First-principles data

Compound	Symmetry	System	Functional	Remark	Result
SrCa2Zn3	P4/mmm	(101) slab, film 10.5 angstroms in thickness	r²SCAN+rVV10	-	DOS within ~0.2 eV of EF 0.549 states/eV per atom
LaRhCuZn	R3m	(11-20) surface, 8.5 Å film	r²SCAN	-	γ_surf 1.2 J/m2
In2TiFCl4	P4/mmm	-	GGA-PBEsol	-	cell volume per atom 26 A^3/atom
Sr3Bi2	P-3m1	(11-20) slab, film 14.1 angstroms in thickness	r²SCAN+SOC	-	CBM depth below vacuum 2.9 eV
K3TaNb2O9	Pm	N substituting for O (site 3 of 9), 1 in 18	GGA-PBEsol	-	total magnetization of the cell 1 μ_B; largest local spin magnetic moment μ_spin 0.563 μ_B
Li2MgTiO4	I-4m2	neutral Ti_Mg defect, 40-atom cell, chemical potentials of the pure elements	r²SCAN+D3(BJ)	-	energy of formation -0.4 eV
VPd3	-	(111) film, about 11 Å thick, with Pt for the outermost Pd	optB88-vdW	-	work function 5.2 eV
AcHO2	P21	(100) surface, 17.0 Å film	SevenNet-l3i5 (machine-learned potential)	doubtful	γ_surf 0.4 J/m2
InAl3AsSb3	Cm	(010) slab, film 6.5 angstroms in thickness	r²SCAN+SOC	doubtful: it includes the strain energy of another functional's geometry	γ_surf 0.6 J/m2
In2AlPSb2	I-4m2	-	PET-OMat-S (machine-learned potential)	-	formation energy per atom -0.1 eV atom⁻¹
Y4Au3Zn	P4/mmm	(110) surface, 12.6 Å film	DFT-LDA	-	work function 3.6 eV
MoCrC	P3m1	neutral Cr_i defect, simulation box of 27 atoms	MGGAC	-	DOS within ~0.4 eV of EF 0.730 states/eV per atom
Rh2NiAl4	R-3m	(0001) slab, film 6.7 angstroms in thickness	HISS	-	calculated energy band gap 0.0 eV
Sc8InS4	I4/m	(101) slab, film 3.4 angstroms in thickness	GGA-PBEsol	-	γ_surf 1.3 J/m2
HgZn5Se3Te3	P3m1	neutral Te_i defect, simulation box of 36 atoms	HSE	-	calculated width of the largest electronic gap close to EF 1.404 eV; calculated ε(lowest unoccupied) − ε(highest occupied) 1.404 eV
Pd8SbP2	C2/m	Ag_Pd defect (site 3 of 3), 12.5% Ag-doped	HSE	-	DOS within ~0.4 eV of EF 0.282 states/eV per atom